Formula, Case, Functional, Remark, Result
the third transition state in the aqueous cleavage of the Si-Si bond of Si(SiH3)F2-SiH3 (a cluster model of silicon) by F⁻, "2 further explicit waters, etchant at 1 mol/L, associative path; at this point: 2 H transfers", B3LYP-D4/C-PCM, -, Si–Si distance to the leaving group 4.444 Å; magnitude of the imaginary frequency ν‡ 793 cm-1
TS2 for aqueous cleavage of the Si-Si bond of SiF3-SiH2SiH3 (silicon cluster model) by HF2⁻, "3 further explicit waters, etchant at 1 mol/L, associative path; at this point: Si-F forms and H transfer", B3LYP-D4/C-PCM, -, Si–Si distance to the leaving group 2.361 Å; magnitude of the imaginary frequency ν‡ 150 cm-1; Si-F distance (forming bond) 2.368 Å; angle of the bond being formed to the leaving-group bond 78 degrees
the first transition state in the aqueous cleavage of the Si-Si bond of SiH2F-SiH3 (a cluster model of silicon) by HF2⁻ with NH4⁺, "3 further explicit waters, etchant at 1 mol/L, its parts already together, associative path; at this point: Si-F forms and 2 H transfers", B3LYP-D4/C-PCM, -, Si–Si distance to the leaving group 2.342 Å; magnitude of the imaginary frequency ν‡ 108 cm-1; Si-F distance (forming bond) 2.405 Å; angle of the bond being formed to the leaving-group bond 77 degrees
the second intermediate in the aqueous cleavage of the Si-Si bond of Si(SiH3)2(OH)-SiH3 (a cluster model of silicon) by OH⁻, "2 further explicit waters, etchant at 1 mol/L, associative path; at this point: with the bond broken and a new group on the center", B3LYP-D4/C-PCM, -, Si–Si distance to the leaving group 4.079 Å
the second transition state in the aqueous oxidation of the Si-Si bond of Si(NH2)3-SiH3 (a cluster model of silicon-rich nitride) by H2O2, "3 further explicit waters, etchant at 1 mol/L, multistep oxidation; at this point: Si-O forms, Si-Si breaks and O-O breaks", B3LYP-D4/C-PCM, -, Si–Si distance to the leaving group 2.468 Å; magnitude of the imaginary frequency ν‡ 502 cm-1
second transition state in the aqueous cleavage of the Si-Si bond of SiH2F-SiH3 (a cluster model of silicon) by OH⁻ with N(CH3)4⁺, "3 further explicit waters, etchant at 1 mol/L, its parts already together, associative path; at this point: Si-Si breaks and H transfer", B3LYP-D4/C-PCM, -, Si–Si distance to the leaving group 3.399 Å; magnitude of the imaginary frequency ν‡ 78 cm-1
the first intermediate in the aqueous cleavage of the Si-Si bond of Si(OH)3-SiF3 (a cluster model of silicon) by water, "3 further explicit waters, in pure water, associative path; at this point: adduct", B3LYP-D4/C-PCM, -, Si–Si distance to the leaving group 2.381 Å
first intermediate in the aqueous cleavage of the Si-Si bond of SiF3-SiH2PH2 (a cluster model of phosphorus-doped silicon) by HF2⁻, "3 further explicit waters, etchant at 1 mol/L, associative path; at this point: adduct", B3LYP-D4/C-PCM, -, Si–Si distance to the leaving group 2.341 Å
the third transition state in the aqueous cleavage of the Si-Si bond of Si(OH)3-Si(SiH3)(GeH3)2 (a cluster model of SiGe) by water, "3 further explicit waters, in pure water, associative path; at this point: H transfer", B3LYP-D4/C-PCM, -, Si–Si distance to the leaving group 4.575 Å; magnitude of the imaginary frequency ν‡ 832 cm-1
intermediate in the aqueous oxidation of the Si-Si bond of Si(OH)3-SiH2BH3⁻ (a cluster model of boron-doped silicon) by HO2⁻, "3 further explicit waters, etchant at 1 mol/L, multistep oxidation; at this point: adduct", B3LYP-D4/C-PCM, continuum solvation is poor at so high a charge, Si–Si distance to the leaving group 2.376 Å
first intermediate of Si-Si bond rupture in the silicon model cluster Si(SiH3)2(OH)-SiH3 by OH⁻ in water, "4 further explicit waters, etchant at 1 mol/L, associative path; at this point: adduct", B3LYP-D4/C-PCM, -, Si–Si distance to the leaving group 2.355 Å
"intermediate in the aqueous cleavage of the Si-Si bond of Si(OH)-Si at a corner of a ten-atom cage cut from silicon and capped with H, as on a (111) face (a cluster model of silicon) by HF with H3O⁺", "3 further explicit waters, etchant at 1 mol/L, its parts already together, associative path; at this point: adduct", B3LYP-D4/C-PCM, -, Si–Si distance to the leaving group 2.355 Å; length of the new Si-F bond 1.840 Å; angle between the newly formed bond and the leaving-group bond 90 degrees
"TS1 along the water-only, solution-phase Si-Si bond-cleavage path of Si(OH)3-SiH(SiH3)2, a Si cluster model", "3 further explicit waters, in pure water, associative path; at this point: Si-O forms", B3LYP-D4/C-PCM, -, Si–Si distance to the leaving group 2.338 Å; magnitude of the imaginary frequency ν‡ 110 cm-1; Si-O distance (forming bond) 2.298 Å; angle of the bond being formed to the leaving-group bond 82 degrees
third intermediate in the aqueous cleavage of the Si-Si bond of SiF3-SiF3 (a cluster model of silicon) by F⁻, "3 further explicit waters, etchant at 1 mol/L, associative path; at this point: with the bond broken and a new group on the center", B3LYP-D4/C-PCM, -, Si–Si distance to the leaving group 5.454 Å; length of the new Si-O bond 1.707 Å; angle between the newly formed bond and the leaving-group bond 43 degrees
the second intermediate in the aqueous cleavage of the Si-Si bond of SiH(OH)2-SiH3 (a cluster model of silicon) by water (helped by NH3), "3 further explicit waters, etchant at 1 mol/L, associative path; at this point: adduct", B3LYP-D4/C-PCM, -, Si–Si distance to the leaving group 2.372 Å
the second intermediate in the aqueous cleavage of the Si-Si bond of SiH(NH2)2-SiH3 (a cluster model of silicon-rich nitride) by water, "3 further explicit waters, in pure water, associative path; at this point: adduct", B3LYP-D4/C-PCM, -, Si–Si distance to the leaving group 2.362 Å; length of the new Si-O bond 1.644 Å; angle between the newly formed bond and the leaving-group bond 120 degrees
second transition state in the aqueous cleavage of the Si-Si bond of SiH3-SiH3 (a cluster model of silicon) by HF, "2 further explicit waters, etchant at 1 mol/L, associative path; at this point: Si-Si breaks and H transfer", B3LYP-D4/C-PCM, -, Si–Si distance to the leaving group 2.694 Å; magnitude of the imaginary frequency ν‡ 129 cm-1
second transition state in the aqueous cleavage of the Si-Si bond of Si(OH)3-Si(OH)3 (a cluster model of silicon) by OH⁻, "3 further explicit waters, etchant at 1 mol/L, associative path; at this point: Si-Si breaks", B3LYP-D4/C-PCM, -, Si–Si distance to the leaving group 2.974 Å; magnitude of the imaginary frequency ν‡ 142 cm-1
the first transition state in the aqueous oxidation of the Si-Si bond of SiF3-SiF3 (a cluster model of silicon) by HO2⁻, "3 further explicit waters, etchant at 1 mol/L, multistep oxidation; at this point: Si-O forms", B3LYP-D4/C-PCM, -, Si–Si distance to the leaving group 2.312 Å; magnitude of the imaginary frequency ν‡ 49 cm-1; Si-O distance (forming bond) 3.186 Å; angle of the bond being formed to the leaving-group bond 175 degrees
second intermediate (Int2) in aqueous NH2O⁻ cleavage of the Si-Si bond in the Si(SiH3)3-SiH3 silicon cluster model, "3 further explicit waters, etchant at 1 mol/L, associative path; at this point: with the bond broken and a new group on the center", B3LYP-D4/C-PCM, -, Si–Si distance to the leaving group 3.820 Å; length of the new Si-O bond 1.717 Å; angle between the newly formed bond and the leaving-group bond 178 degrees
second transition state in the aqueous cleavage of the Si-Si bond of Si(OH)3-SiH2CH3 (a cluster model of carbon-doped silicon) by F⁻, "3 further explicit waters, etchant at 1 mol/L, associative path; at this point: Si-Si breaks", B3LYP-D4/C-PCM, -, Si–Si distance to the leaving group 3.185 Å; magnitude of the imaginary frequency ν‡ 158 cm-1
first transition state in the aqueous cleavage of the Si-Si bond of SiF3-SiH3 (a cluster model of silicon) by HF2⁻ with NH4⁺, "3 further explicit waters, etchant at 1 mol/L, its parts already together, associative path; at this point: Si-F forms and H transfer", B3LYP-D4/C-PCM, -, Si–Si distance to the leaving group 2.323 Å; magnitude of the imaginary frequency ν‡ 170 cm-1; Si-F distance (forming bond) 2.263 Å; angle of the bond being formed to the leaving-group bond 77 degrees
fourth transition state in the aqueous cleavage of the Si-Si bond of SiH3-SiH3 (a cluster model of silicon) by F⁻, "2 further explicit waters, etchant at 1 mol/L, associative path; at this point: H transfer", B3LYP-D4/C-PCM, -, Si–Si distance to the leaving group 4.350 Å; magnitude of the imaginary frequency ν‡ 684 cm-1
the first transition state in the aqueous oxidation of the Si-Si bond of SiH3-SiH3 (a cluster model of silicon) by HO2⁻, "4 further explicit waters, etchant at 1 mol/L, multistep oxidation; at this point: Si-O forms", B3LYP-D4/C-PCM, -, Si–Si distance to the leaving group 2.344 Å; magnitude of the imaginary frequency ν‡ 53 cm-1; Si-O distance (forming bond) 2.235 Å; angle of the bond being formed to the leaving-group bond 82 degrees